a-SiO2 (4.1 F/nm²), etch step (*O)SiF3 + HF(g) → *OH + SiF4(g) (HF breaking the last Si-O back bond; once the site has reacted with 2 HF), reaction site: Si, initial bonds to F: 1.56, 1.57 and 1.57 Å, to O: 1.60 Å, bond broken: 1.60 Å, cell area: 1.45 nm² by r²SCAN+rVV10 (remark: one edge is a state of the slab's back; one patch of a glass that a learned potential made; one site of one small amorphous model; the surface is metastable, as it has a lower form) -> vacuum-aligned HOMO level of the starting slab -8.70 eV, slab LUMO energy vs. vacuum before the reaction step -2.14 eV, highest occupied energy level of the slab relative to vacuum after the reaction step and removal of any gaseous product -8.48 eV
Si0.5Ge0.5(100)-(2×1):Cl (one Cl per dimer atom), etch step (*Si)GeCl3 + H(g) → *Si• + GeHCl3(g) (H• breaking the last Ge-Si back bond, from the Ge side; once the site has reacted with 2 Cl2), at a site with one Ge that starts bonded to Cl at 2.18, Cl at 2.18, Cl at 2.20, Cl at 2.77 and Si at 2.53 Å, whose 2.53 Å bond breaks, 1.22 nm² cell by r²SCAN+rVV10 (remark: includes the strain of a crowded layer; its k-points omit Γ, so the gap may be too wide; one random arrangement of the alloy) -> vacuum-aligned HOMO level of the starting slab -6.57 eV, slab LUMO energy vs. vacuum before the reaction step -5.03 eV
β-Si3N4(0001) with 6.0 NH2 and 6.0 NH per nm², reaction Si-N-H* + AlCl3 → Si-N-AlCl2* + HCl (next cycle's ligand exchange; following N-H* + SiCl4 → N-SiCl3* + HCl and then N-SiCl3* + NH3 → N-SiCl2(NH2)* + HCl and then N-SiCl2(NH2)* + NH3 → N-SiCl(NH2)2* + HCl and then N-SiCl(NH2)2* + NH3 → N-Si(NH2)3* + HCl; the grafted Si is bonded to one NH of the surface), 1.50 nm² cell by r²SCAN+rVV10 -> vacuum-referenced highest occupied level of the unreacted slab -4.33 eV, energy of the slab's lowest unoccupied state relative to the vacuum level before reaction -0.68 eV, change in outward dipole moment per cell from the initial surface to the transition state -1.94 e Å
H-terminated Si(110) (one H per surface Si atom), etch step (*Si)(*SiH)2Si• + SF4(g) → (*Si)(*SiH)2SiF + SF3(g) (the dangling bond taking F from SF4), 1.25 nm² supercell by r²SCAN+rVV10 (remark: a structure isn't fully relaxed; its k-points omit Γ, so the gap may be too wide) -> highest occupied energy level of the slab relative to vacuum after the reaction step and removal of any gaseous product -5.45 eV, E_LUMO of the reacted slab (E_vac = 0, any gas product removed) -3.37 eV
H-terminated Ge(111) (one H per surface Ge atom), etch step (*Ge)SiH2Cl + HF(g) + H2O(g) → *GeH + H2O(g) + SiH2ClF(g) (HF breaking the last Si-Ge back bond, with H2O as the proton's relay), 1.25 nm² supercell by r²SCAN+rVV10 (remark: its k-points omit Γ, so the gap may be too wide) -> vacuum-aligned HOMO level of the starting slab -4.82 eV, slab LUMO energy vs. vacuum before the reaction step -3.33 eV, highest occupied energy level of the slab relative to vacuum after the reaction step and removal of any gaseous product -4.69 eV, E_LUMO of the reacted slab (E_vac = 0, any gas product removed) -3.20 eV